Simulation summary

crystal  system  functional  remark  result
Mn(CO)5H as a crystalline solid  4 formula units per primitive cell of the C2/c molecular crystal  r2SCAN+rVV10//rev-vdW-DF2  the same calculation in rev-vdW-DF2 missed its lab check on differences between like compounds  sublimation energy excluding zero-point and thermal contributions 66.9 kJ mol⁻¹; Δ_subH at 298 K 62.3 kJ mol⁻¹
solid Ti(C5Me5)(C3H3N2)Cl2 (C3H3N2 has SMILES c1cn[n-]c1)  4 formula units per primitive cell of the P21/c molecular crystal  rev-vdW-DF2  this method missed its lab check on differences between like compounds; this functional's sublimation energies depend on the pseudopotentials  sublimation energy excluding zero-point and thermal contributions 126.8 kJ mol⁻¹; approximate solid-to-gas enthalpy change at 298 K (static energy change − 2RT) 121.9 kJ mol⁻¹; energy required to separate the crystal into isolated molecules frozen at their crystal geometry 134.3 kJ mol⁻¹; ΔE_relax (isolated molecule, crystal geometry → optimized geometry) -7.5 kJ mol⁻¹